DFT results

orthorhombic Mg1 O4 Pt1 Zn1 in Imma, orthorhombic
functional: DFT-HSE06
theoretical bandgap energy: 2.70 eV

In3AsP2 in Cc
functional: r²SCAN+rVV10
theoretical bandgap energy: 0.74 eV

HfTaFe4 in P-3m1
functional: r²SCAN+rVV10
theoretical bandgap energy: 0.00 eV

tetragonal Al1 Te2 Tl1 in I4/mcm, tetragonal
functional: DD-r²SCANH with spin-orbit coupling
theoretical bandgap energy: 1.06 eV

trigonal Hf1 La1 O6 Sb1 in P312, trigonal
functional: DFT-HSE06
theoretical bandgap energy: 5.18 eV

tetragonal Ag8 Pt1 in I4/mmm, tetragonal
functional: DFT-r2SCAN
theoretical bandgap energy: 0.00 eV

tetragonal Al1 Ga1 Sb2 in P4̄m2, tetragonal
functional: G0W0 with spin-orbit coupling
theoretical bandgap energy: 1.02 eV

A-type yttrium sesquioxide
functional: DFT-HSE06
theoretical bandgap energy: 5.75 eV
experiment: Y2O3 (cubic, Ia-3): band gap = 5.6 eV

tetragonal Ca1 Cl4 Sr1 in I4₁/a, tetragonal
functional: DFT-HSE06
theoretical bandgap energy: 6.53 eV

Hf2CSb in P63/mmc
functional: r²SCAN+rVV10
theoretical bandgap energy: 0.00 eV

monoclinic mercury(I) nitrate in P2₁, monoclinic
functional: HSE06+D3
theoretical bandgap energy: 4.42 eV

monoclinic Cs2 S3 Si1 in C2/m, monoclinic
functional: DFT-r2SCAN
theoretical bandgap energy: 3.41 eV

tetragonal Hg1 Rb2 Sn1 Te4 in I4̄2m, tetragonal
functional: DFT-HSE06
theoretical bandgap energy: 1.33 eV

orthorhombic Mg1 Rh1 Sn2 in Cmcm, orthorhombic
functional: DFT-r2SCAN
theoretical bandgap energy: 0.00 eV

rhombohedral N1 O1 Ti3 in R3c, rhombohedral
functional: DFT-r2SCAN
theoretical bandgap energy: 0.00 eV

rhombohedral Al1 B6 Bi1 O18 Sr6 in R3̄, rhombohedral
functional: DFT-HSE06
theoretical bandgap energy: 5.56 eV